First-principles data

r2SCAN+rVV10 predicts that a free-standing (011) film of 8 cation layers cut from polar orthorhombic (Pca21) HfO2 (polar axis c, with 1 NH3 taken up on each face per 37 Å² cell) (remark: not checked against measurements) has an energy of the crystal that it was cut from relative to the bulk monoclinic (P21/c) phase of 44.8 meV per cation.

DD-r2SCAN gives a nearest-neighbor $\mathrm{O_{i}}$–$\mathrm{O_{i}}$ pair in monoclinic zirconium(IV) oxide (space group #14) (lowest-energy structure taken separately for each charge) (remark: not checked against measurements) a transition level above valence band (+2/+1) of 1.46 eV, a pressure coefficient of the transition level's height above the valence band (+2/+1) of 8 meV/GPa and a pressure coefficient of the transition level's depth below the conduction band (+2/+1) of -6 meV/GPa.

r2SCAN+rVV10 predicts that the etch step F2(g) → F (on a further H) + F (on the site's neighbour Si), with the surface's Si-H parted, which frees HF (the first reaction of F2 near the Si-Si chain bond of (*Si)(*SiH)2SiF) on slab of Si(110) whose top-layer atoms are each capped with one H (1.25 nm² surface cell) (remark: this method missed its lab check on barriers; another bond may react more easily; no saddle was found) has an activation barrier (from the start of the path) of 0.00 eV.

RPBE ΔSCF on r2SCAN+rVV10 geometries gives a surface Ru atom (bonded to 2 H and 9 Ru, and to C of the adsorbate; 0.2 Å above the adsorbate-free surface's top heavy atom) beside reacted CF2 (turned into CHF2 (with H from the slab, on Ru)) on Ru(0001), with a full layer of H in fcc hollows (coverage 0.99 per nm²) (remark: its lab check passed, but had no case like this; other products may be lower) a core-level Ru 3d5/2 binding energy (from the Fermi level, calibrated to one measured line) of 279.88 eV and a core-level Ru 3d5/2 binding-energy shift (relative to the substrate's own line) of -0.11 eV.

r2SCAN-D4//ωB97X-D3(BJ) gives the gas-phase dissociation PGMEA → CH3OCH2CH(O)CH3 + CH3CO (parent molecule: 1-methoxy-2-propyl acetate) (remark: not checked against measurements) a bond dissociation energy at 0 K of 4.03 eV.

r2SCAN meta-GGA predicts that an isolated [100] nanowire with a diameter of 0.49 nm, made of tetragonal niobium monophosphide (NbP) (space group #109) (modeled as a periodic Nb$_{2}$P$_{2}$ cell of 4 atoms) (remark: not checked against measurements) has an excess energy over the bulk crystal (0 K) of 1.785 eV/atom and an excess energy per nominal surface area (0 K) of 2.20 J/m².

rev-vdW-DF2 gives AlFI$_{2}$* dissociation to AlFI* + I* on the (110) face of the γ phase of TiAl, Al-terminated (remark: this method missed its lab check) an activation barrier from the adsorbed reactant of 0.16 eV and an energy of the transition state relative to the gas-phase reactant of -2.19 eV.

ωB97M-V//ωB97X-D3(BJ) gives the gas-phase dissociation V(NEtMe) → V + NEtMe (remark: not checked against measurements; a ground state's spin is unsure) a bond dissociation energy at 0 K of 2.75 eV.

r2SCAN+rVV10 gives orthorhombic (oIII, Pca2_1) ZrO$_{2}$ with 1.56% of its oxygen sites left vacant without charge compensation ((001) epilayer, biaxial strain ε$_{∥}$ = +2%, cell contents Zr$_{32}$O$_{63}$) an effective coordination number of Zr of 6.5, a mean bond length of Zr of 2.157 Å, an effective coordination number of O of 3.3 and a mean bond length of O of 2.157 Å.

transition-state theory on r2SCAN+rVV10 gives the reaction AlCl3 → AlCl2* + Cl* at a full inhibitor layer of butanethiol (bound by BuSH → C4H9* + S* + ½ H2; 2.7 per nm²) on bare W(110) surface (10 Pa gas pressure, 1.48 nm² cell) (remark: not checked against measurements; an unconfirmed saddle; the inhibitors move aside, over an unknown barrier; the product can fall back, so it assumes a further step that takes 1 s; with estimated vibrations) a log10 of the net rate per site in s⁻¹, ignoring competing reactions (150 °C) of -0.4, a log10 of the net rate per site in s⁻¹, ignoring competing reactions (250 °C) of -0.4 and a log10 of the net rate per site in s⁻¹, ignoring competing reactions (350 °C) of -0.3.

ωB97M-V//ωB97X-D3(BJ) gives the gas-phase electron-impact dissociative ionization (SiF$_{3}$)$_{2}$O + e⁻ → F⁺ + SiF$_{3}$OSiF$_{2}$ + 2e⁻ (parent molecule: hexafluorodisiloxane) (remark: not checked against measurements) a thermochemical threshold energy at 0 K of 24.47 eV.

DFT (PBEsol) gives interstitial O at the asymmetric 104° grain boundary (2 -3 5)/(-1 0 -1) in MnP-type NiSi (site ranked 3 of 156 from the most stable by a learned potential, 0.79 solute atoms per nm²) (remark: not checked against measurements; the solute changed the boundary's structure; may depend on the cell's size) a segregation energy from its most stable site in bulk NiSi (negative if bound) of -2.08 eV.

DFT (PBEsol) predicts that tetragonal (P42/nmc) Hf0.5Zr0.5O2 with Ga on 6.25% of the cation sites and compensating vacancies on 1.56% of the O sites (clamped to the polar phase's (001) plane at 0% biaxial strain, in its own lowest orientation, one quasi-random Hf15Zr15Ga2O63 cell) (remark: the same calculation in r2SCAN+rVV10 missed its lab check; the tetragonal cell is distorted, and is tetragonal only on average) has a mean static permittivity (at fixed strain) of 41.7, a static permittivity normal to the film (at fixed strain, with its fourfold axis in the film's plane) of 50.9, a lowest principal static permittivity (at fixed strain) of 20.0, a middle principal static permittivity (at fixed strain) of 50.1 and a highest principal static permittivity (at fixed strain) of 55.0.

harmonic transition-state theory on r2SCAN+rVV10//rev-vdW-DF2 predicts that the reaction cyclo[CH(SiI2)CHCHCHCH]* → cyclo[CH(SiI)CHCHCHCH]* + I* on Co/Si-terminated CoSi(100) (remark: the same calculation in rev-vdW-DF2 missed its lab check on barriers; a bond is so stretched that an adsorbate may be little more than its pieces; the slab's lower magnetic state isn't used) has a log10 of the forward rate constant in s⁻¹ (200 °C) of 7.5, a log10 of the forward rate constant in s⁻¹ (300 °C) of 8.3 and a log10 of the forward rate constant in s⁻¹ (400 °C) of 8.9.

r2SCAN on r2SCAN+rVV10 geometries gives the reaction In-O + H2O → In-OH + H-O of one molecule with one In-O bond in In$_{2}$O$_{3}$ in non-crystalline form (single reaction site chosen for low E$_{TS}$ and low E$_{product}$, 2.07 Å bond, first shell of attacked In: 5 O, of leaving O: 3 In, θ at O = 90° and 143° relative to the bond) (remark: not checked against measurements; a learned potential made the glass; other bonds change too; the search is unsure in glasses with a metal) an energy of the molecule beside the bond before it reacts (relative to the free gas and the empty glass) of 0.41 eV.

PBE0-D3(BJ) predicts that gaseous IrCp(chd) (chd: 1,3-cyclohexadiene) has a dipole moment of 0.93 D, a HOMO energy of -5.72 eV, a calculated HOMO-LUMO gap of 5.52 eV, a zero-point energy of 551.6 kJ/mol, a standard entropy at 298 K of 415 J/(mol K) and a harmonic wavenumber of the strongest infrared band of 3031 cm-1.

ωB97X-D3(BJ) gives TiI₄ + HCl → TiClI₃ + HI (gas-phase protonolysis) a Ti-I distance (reacting bond in the first reactant) of 2.49 Å, a Ti-I Mayer bond order (reacting bond in the first reactant) of 1.33, a Hirshfeld charge on the Ti in the first reactant of 0.17 e, a H-Cl distance (reacting bond in the second reactant) of 1.28 Å and a H-Cl Mayer bond order (reacting bond in the second reactant) of 0.99.

HSE06 on r2SCAN geometries gives Si3Ge (P-4m2) with N on 4.17% of the Si sites (1.5×10²¹ cm⁻³) (ordered alloy, periodic array of neutral dopants, site beside 4 Si, at the undoped r2SCAN lattice, site symmetry m, no spin-orbit coupling) (remark: not checked against measurements; another form is close in energy, and other methods may prefer it; one dopant per cell can't show mixed charge states) a number of free carriers per dopant in the host's bands of 0.00.

r2SCAN meta-GGA gives nitrogen substituting for oxygen in amorphous indium gallium zinc oxide (In:Ga:Zn = 2:3:1) (charge -1, as a nitride ion, with N bonded to Ga at 1.93 Å, Ga at 1.98 Å, In at 2.10 Å, In at 2.19 Å) (remark: a learned potential made the glass) a highest harmonic wavenumber of the defect's atoms, with the host held of 661 cm-1 and a Bader charge of that N of -1.61 e.

r2SCAN + harmonic transition-state theory predicts that a non-defective In–O bond near the a-Al$_{2}$O$_{3}$/In$_{2}$O$_{3}$(001) (bixbyite) interface (0.3 Å into the amorphous Al2O3 from interface 1, total charge 0, reaction: In-O + H2 → In-H + H-O) (remark: one path at one site in one model; the bonds that change differ from those named; the products have a lower arrangement; only H's modes are counted; no tunnelling; not checked against measurements) has a kinetic isotope effect on the reverse rate, hydrogen over deuterium (at 125 °C) of 2.7 and a kinetic isotope effect on the reverse rate, hydrogen over deuterium (at 400 °C) of 2.1.

r2SCAN+rVV10 gives the etch step (*O)3Si(OH) + HF(g) + H2O(g) → (*O)3SiF + H2O(g) + H2O(g) (HF replacing OH, with H2O as the proton's relay) on amorphous SiO2 with 4.1 OH per nm² (at a site where one Si atom starts bonded to O at 1.60, O at 1.63, O at 1.64, O at 1.64 Å, 1.45 nm² cell) (remark: this method missed its lab check on barriers; one patch of a glass that a learned potential made; one site of one small amorphous model; the surface is metastable, as it has a lower form) an activation barrier (from the adsorbed state) of 0.78 eV, a transition-state energy (relative to the separated reactants) of -0.67 eV, a reverse barrier (from the adsorbed products) of 0.65 eV and an overall barrier (largest rise from any state to a later one, desorption included) of 1.11 eV.

HSE06+D3(BJ)//r2SCAN+rVV10 gives Rh_4 cluster on 1L-MoTe$_{2}$ (not reacted with the substrate) (remark: the same calculation in r2SCAN+rVV10 missed its lab check; the program warned about an electronic state; the flat form isn't level) an energy of the heaped or upright form less the flat-lying form of -0.05 eV.

LDA on PBEsol geometries gives randomly placed Al atoms on Ti sites in Al3Ti (space group I4/mmm) (D022 structure, 6.2 per 100 lattice sites, or 25% of the Ti sites) a density of states at the Fermi level of 0.43 states/(eV atom).

r2SCAN meta-GGA predicts that an O atom (bonded to 4 In; 2.46 Å from the defect) at an O vacancy holding one H (charge +1; as H on metal; the missing O was bonded to 3 In and 1 Zn; nearest metals Zn at 2.1 Å, In at 2.1 Å, In at 2.6 Å, In at 2.8 Å and Ga at 3.0 Å) in am-InGaZnO$_{4}$ (remark: such values missed their lab check; a learned potential made the glass; the structure isn't a minimum in HSE06) has a quadrupole coupling C_Q of ¹⁷O of -2.86 MHz and a field-gradient asymmetry η of 0.30.

DFT (PBEsol) predicts that rutile TiO2 ((101) film strained 25% of the way to the lattice of RuO2, space group P21/c, the ideal rutile cell's axes) (remark: not checked against measurements; its symmetry isn't settled) has a lattice constant a of 4.597 Å, a lattice constant b of 4.561 Å, a lattice constant c of 2.942 Å, a volume per formula unit of 30.85 Å³ and a largest deviation of a cell angle from 90° of 0.2 degrees.

RPBE ΔSCF on r2SCAN+rVV10 geometries predicts that a Hf atom (bonded to 3 N and 2 C, and to 2 Si of the surface) of intact adsorbed HfCp(NMe2)3 on TiSi$_{2}$(001) (Strukturbericht C54, clean surface) (0.64 nm⁻² coverage) (remark: not checked against measurements; the thin slab distorts; the surface is metastable, as it has a lower form; partly dissociated, with a bond stretched by over 18%; less sure for a transition metal in a compound) has a core-level Hf 4f7/2 binding-energy shift (relative to Hf bonded to 3 N and 5 C in gaseous HfCp(NMe2)3, after adding the adsorbate-free surface's work function) of -1.12 eV.

optB88-vdW//r2SCAN+rVV10 predicts that the reaction [C6H6N]* + Hf(OtBu)4 → OtBu* + [C6H6N]Hf(OtBu)3 (Hf(OtBu)4 = tetrakis(tert-butoxo)hafnium) at a full inhibitor layer of aniline (bound by aniline → C6H6N* + ½ H2; 5.4 per nm²) on bare Cu(111) surface (1.48 nm² supercell) (remark: not checked against measurements; a surface atom is drawn up, over an unknown barrier) has a reaction energy (from the separated reactants to the adsorbed products) of 0.27 eV and a reaction energy (from the separated reactants to the separated products) of 1.98 eV.

r2SCAN ΔSCF on r2SCAN+rVV10 geometries gives an O atom (bonded to C and Zr) of gaseous methoxo(methyl)bis(methylcyclopentadienyl)zirconium (Zr(MeCp)2Me(OMe)) (free gas-phase molecule) (remark: its lab check passed, but lacked some of these elements) a core-level O 1s binding energy (from the vacuum level, calibrated to one measured line) of 536.37 eV, a core-level O 1s binding-energy shift (relative to O bonded to 2 H in gaseous H2O) of -3.53 eV, an initial-state part of the O 1s shift (relative to O bonded to 2 H in gaseous H2O) of -0.80 eV and a final-state (screening) part of the O 1s shift (relative to O bonded to 2 H in gaseous H2O) of -2.73 eV.

harmonic transition-state theory on optB88-vdW//rev-vdW-DF2 gives Ta(NH)Cl$_{4}$* dissociation to TaNCl$_{4}$* + H* over ε-TaN(10$\bar{1}$1) with N termination (remark: the same calculation in rev-vdW-DF2 missed its lab check on barriers; a bond is so stretched that an adsorbate may be little more than its pieces; the barrier may be far too high, as the path may not begin at the reactant's lowest pose) a log10 of the forward rate constant in s⁻¹ (200 °C) of -8.1, a log10 of the forward rate constant in s⁻¹ (300 °C) of -4.5 and a log10 of the forward rate constant in s⁻¹ (400 °C) of -2.0.

r2SCAN+rVV10 predicts that Pca2₁ Hf$_{0.5}$Zr$_{0.5}$O$_{2}$ with 6.25% Ti on the cation sites (at zero stress, one Hf$_{15}$Zr$_{15}$Ti$_{2}$O$_{64}$ SQS realization, spatially uniform switching, roles of polar and spacer layers exchanged) (remark: this method missed its lab check; another path to the same state is lower; real films switch at far lower fields) has an intrinsic coercive field from the path's steepest slope (forward) of 13.3 MV/cm and an intrinsic coercive field from the path's steepest slope (backward) of 13.5 MV/cm.

dielectric-dependent range-separated hybrid r2SCAN gives an adatom of Ru on free-standing monolayer 2H-MoS2 (remark: such values missed their lab check) a transition level above valence band (+1/0) of 1.16 eV, a transition level below conduction band (+1/0) of 1.60 eV, a transition level relative to the vacuum level (+1/0) of -5.50 eV, a transition level above valence band (0/-1) of 2.21 eV, a transition level below conduction band (0/-1) of 0.54 eV and a transition level relative to the vacuum level (0/-1) of -4.45 eV.

scalar-relativistic CCSD(T) predicts that the He + Rh system (two neutral atoms in free space) (lowest-energy state found, zero impact parameter, as a function of c.m. collision energy) (remark: not checked against measurements; less sure, as one determinant describes the pair poorly) has a distance of closest approach (at 3 eV) of 1.298 Å.